DFT results

We ran r2SCAN on HSE06 geometries on a nearest-neighbor Ca_Ga–Liᵢ pair in wurtzite gallium nitride (charge +1, spin 1/2, about Cs symmetry, nucleus: Ga with 4 N at 1.93 to 1.95 Å, 3.27 Å from the atom with the most spin) (remark: the isotropic part lacks core polarization; in a test radical the isotropic part was over 25% off the all-electron value) and found that its A_iso(⁶⁹Ga) is -13.2 MHz and its dipolar hyperfine coupling T(⁶⁹Ga) (A∥ = A_iso + 2T) is 0.56 MHz.